Computed values

## MnAsSe, (001) film, about 8 Å thick (on the ordered crystal's own axes)
v2-sregTM results
remark: doubtful
near-Fermi-level density of states (DOS, window half-width ≈ 0.2 eV): 0.386 states/eV per atom
degree of spin polarisation around E<sub>F</sub>: -23.46 %
largest local magnetic moment (spin contribution): 2.797 μ_B

## CuAg<sub>2</sub>FrS<sub>2</sub> (space group No. 12)
DSH results
calculated band gap: 3.75 eV

## PtVHf<sub>2</sub> (space group No. 123), (110) face, 4.6 Å film
DFT (PBEsol) results
near-Fermi-level density of states (DOS, window half-width ≈ 0.2 eV): 1.289 states/eV per atom

## ordered Hf<sub>1.25</sub>Zr<sub>0.25</sub>Ti<sub>0.5</sub>N (space group No. 1), F substituting for N (FN) (next to 3 Hf, 2 Ti and 1 Zr), 1 in 12
BEEF-vdW results
near-Fermi-level density of states (DOS, window half-width ≈ 0.4 eV): 0.494 states/eV per atom

## Si<sub>2</sub>S<sub>3</sub> (space group No. 148)
rev-vdW-DF2 results
effective mass of electrons: 0.60 mₑ

## Ni6SiS2 (space group I4mm), neutral B interstitial, 36-atom cell
r2SCAN meta-GGA results
near-Fermi-level density of states (DOS, window half-width ≈ 0.4 eV): 0.555 states/eV per atom

## CrLiRb<sub>2</sub>I<sub>6</sub> (space group No. 164), (10-10) face, 6.8 Å film
r2SCAN meta-GGA results
calculated band gap: 1.41 eV

## NiLaP (space group No. 194)
r2SCAN meta-GGA results
near-Fermi-level density of states (DOS, window half-width ≈ 0.4 eV): 0.518 states/eV per atom